Simulation summary

r²SCAN predicts that a neutral H$_\text{i}$ center in Co$_{9}$B$_{2}$Ge$_{4}$ (I$\bar{4}$2m) (30-atom cell) has a density of states N(E) averaged over approximately E$_{F}$ ± 0.4 eV of 0.477 states/eV per atom, a spin polarisation near the Fermi level of -23.88 %, a total spin moment m$_{s}$ of the cell of 13.86 Bohr magnetons and a maximum atom-resolved spin moment of 0.988 Bohr magnetons.

r²SCAN gives AlMoGe (Fmm2) a density of states N(E) averaged over approximately E$_{F}$ ± 0.4 eV of 0.569 states/eV per atom.

BEEF-vdW gives Co$_{2}$MnScC (P2/m) a density of states N(E) averaged over approximately E$_{F}$ ± 0.4 eV of 0.738 states/eV per atom, a spin polarisation near the Fermi level of -47.48 % and a maximum atom-resolved spin moment of 1.226 Bohr magnetons.

HISS predicts that a neutral Al vacancy (14-fold site) in Ru3CoRh2Al6 (Cmmm) (36-atom cell) has a density of states N(E) averaged over approximately E$_{F}$ ± 0.4 eV of 0.322 states/eV per atom.